First-principles data

Calculations on a calcium dopant on a zinc site in ZnO (μi = μi(pure element) for every species) with r2SCAN with HSE06 band edges (remark: not checked against measurements) yield a formation energy with Fermi level in mid gap of -2.52 eV and a most stable charge with Fermi level in mid gap of 0.00 e. Calculations on aqueous Si-O scission with the HF/H3O⁺ pair as the etchant (Si(OSiH3)2(OH)-OH cluster for SiO2) (3 additional explicit water molecules, 1 M preassociated etchant, associative pathway) with PBE0-D3(BJ)/SMD//B3LYP-D4 (remark: this method missed its lab check; in ωB97M-V/SMD it lies below a neighboring minimum, so is no barrier from that side) yield a Gibbs energy of the second transition state relative to the separated reactants (H transfer, 25 °C) of 46.9 kJ/mol, a Gibbs energy of the third transition state relative to the separated reactants (H transfer, 25 °C) of 41.9 kJ/mol and a Gibbs energy of the fourth transition state relative to the separated reactants (H transfer, 25 °C) of 39.8 kJ/mol. Calculations on interstitial O in a stack of amorphous SiO2 between Pt(111) electrodes (1.0 Å from the electrode's outer plane at interface 2, 9.9×10¹³ per cm²) with PBEsol (remark: one site in one model; only its sign was checked against measurements) yield a shift of the electron barrier (positive if the effective work function rises) of 0.08 eV. With CCSD(T)//ωB97X-D3(BJ), we obtain for gaseous Si(vinyl)F3 (name: trifluoro(vinyl)silane) (remark: not checked against measurements; the ion is at best metastable; a dipole-bound anion wouldn't show in this basis) an adiabatic electron affinity of -0.20 eV. With PBE0-D3(BJ), we obtain for the gas-phase reaction MoOCl3 → MoOCl2 + Cl a Mo-Cl distance to the leaving ligand in the reactant of 2.248 Å, a total Wiberg-Mayer bond order to the leaving ligand of 0.91, a relaxed force constant of the bond that breaks of 267 N/m, a Bader charge on the leaving ligand in the reactant of -0.49 e and an electronic dissociation energy to unrelaxed fragments of 394 kJ/mol. Calculations on a Hf atom (bonded to 4 I, and to 2 O of the surface) of intact adsorbed HfI4 on amorphous SiO2 with 4.1 OH per nm² (coverage 0.69 per nm²) with r2SCAN ΔSCF on r2SCAN+rVV10 geometries (remark: not checked against measurements; one small patch, and a learned potential made the glass; the surface is metastable, as it has a lower form; less sure for a transition metal in a compound) yield a core-level Hf 4f7/2 binding-energy shift (relative to Hf bonded to 4 I in gaseous HfI4) of -0.95 eV, an initial-state part of the Hf 4f7/2 shift (relative to Hf bonded to 4 I in gaseous HfI4) of -0.38 eV and a final-state (screening) part of the Hf 4f7/2 shift (relative to Hf bonded to 4 I in gaseous HfI4) of -0.57 eV. Calculations on an In atom (neighbours O at 2.09, 2.17, 2.20 and 2.21 Å; nearest metal Zn at 2.85 Å; 1.83 Å from the defect) with the most spin in its sphere at an O vacancy holding one H (charge 0; as H on metal; the missing O was bonded to 3 In and 1 Zn; nearest metals In at 1.8 Å, Zn at 2.2 Å, In at 2.5 Å, In at 2.7 Å and In at 2.8 Å) in amorphous InGaZnO4 of low density (5.53 g/cm³) with r²SCAN (remark: not checked against measurements; a learned potential made the glass; it may ionize in a larger cell; this method's Ga and In couplings were 30 to 70% too small in two measured radicals; the isotropic part lacks core polarization; this form is never the stable one in HSE06) yield an isotropic ¹¹⁵In hyperfine coupling of 2523 MHz, a principal ¹¹⁵In hyperfine value (smallest in size) of 2441 MHz, a principal ¹¹⁵In hyperfine value (middle in size) of 2446 MHz and a principal ¹¹⁵In hyperfine value (largest in size) of 2682 MHz. Calculations on the step along [1-10] on the (110) surface of W (Im-3m) (unreconstructed, one layer high, from the vicinal (7 7 -2) surface with terraces 11.1 Å wide) with PBEsol (remark: the same calculation in r2SCAN+rVV10 missed its lab check) yield a step formation energy per period of 1046 meV and a step formation energy per length of 234.4 meV/Å.